## hexagonal molybdenum monocarbide (space group P-6m2, No. 187), Zn interstitial migration
optB86b-vdW on r2SCAN geometries results
remark: not checked against measurements
migration barrier within the (001) plane: 1.93 eV
upper bound on the migration barrier for three-dimensional diffusion: 4.82 eV
formation energy of the highest transition state for Zn migration, referenced to bulk Zn: 8.57 eV

## trigonal tantalum heminitride (space group P-31m, No. 162), Zn interstitial migration
optB86b-vdW on r2SCAN geometries results
remark: not checked against measurements
migration barrier within the (001) plane: 1.40 eV
migration barrier in all three dimensions: 2.99 eV
formation energy of the highest transition state for Zn migration, referenced to bulk Zn: 6.73 eV
true interstitial energy above the ground-state configuration on a host lattice site: 0.00 eV
interstitial migration energy E_m along a path that never takes a substitutional site: 1.40 eV

## hexagonal molybdenum monophosphide (space group P-6m2, No. 187), In interstitial migration
RPBE on r2SCAN geometries results
remark: not checked against measurements
migration barrier within the (001) plane: 2.26 eV
migration barrier in all three dimensions: 2.72 eV
formation energy of the highest transition state for In migration, referenced to bulk In: 9.86 eV
true interstitial energy above the ground-state configuration on a host lattice site: 2.19 eV
interstitial migration energy E_m along a path that never takes a substitutional site: 0.53 eV

## ZrB2 (space group P6/mmm), Ca migration by the vacancy mechanism, on Zr's site, paired with a vacancy of Zr
RPBE on r2SCAN geometries results
remark: not checked against measurements; activation energies built on it missed their lab check
migration barrier within the (001) plane: 5.52 eV
upper bound on the migration barrier for three-dimensional diffusion: 7.87 eV
energy of the highest solute–vacancy exchange transition state above the lowest-energy solute–vacancy pair: 3.37 eV

## diffusion of the interstitial B along the Σ5 (310)[001] symmetric tilt grain boundary in L12 Al3Sc
DFT-r2SCAN results
remark: not checked against measurements
ΔE_m ([001]): 0.91 eV
ΔE_m ([1-30]): 1.70 eV
migration barrier along the easiest direction, referenced to bulk: -0.82 eV
migration barrier in the easiest direction minus the bulk's, plus the segregation energy: -1.87 eV

## trigonal Ni₂Al₃ (space group P-3m1, No. 164), vacancy-assisted Zr migration, Ni-site substitutional–vacancy pair, vacancy also on the Ni site
RPBE on r2SCAN geometries results
remark: not checked against measurements; a lower resting form in this method isn't counted; an upper bound; activation energies built on it missed their lab check
migration barrier within the (001) plane: 2.09 eV
upper bound on the migration barrier for three-dimensional diffusion: 2.24 eV
energy of the highest solute–vacancy exchange transition state above the lowest-energy solute–vacancy pair: 1.26 eV

## cubic rhodium aluminide (space group Pm-3m, No. 221), vacancy-assisted Li migration, Rh-site substitutional–vacancy pair, vacancy also on the Rh site
RPBE on r2SCAN geometries results
remark: not checked against measurements; an upper bound; activation energies built on it missed their lab check
migration barrier in all three dimensions: 3.17 eV
energy of the highest solute–vacancy exchange transition state above the lowest-energy solute–vacancy pair: 1.72 eV

## 3C-carborundum, Sb–vacancy pair moving on the Si sublattice, path: the lowest for long-range travel, charge +1
DFT-r2SCAN results
remark: not checked against measurements
barrier height for migration: 5.88 eV
migration volume (positive if pressure raises the barrier): 11.4 Å^3
biaxial strain sensitivity of the activation energy for migration, (001) plane, tension positive, signed minimum over orientations: -349 meV/%
rate of change of the diffusion barrier with equibiaxial tensile strain in the (001) plane, highest value over orientations: 32 meV/%
minimum strain derivative of the migration barrier over orientations, uniaxial stress along [110] (tensile strain positive): -192 meV/%
highest change in migration barrier per unit tensile strain over all orientations, uniaxial stress along [110]: 48 meV/%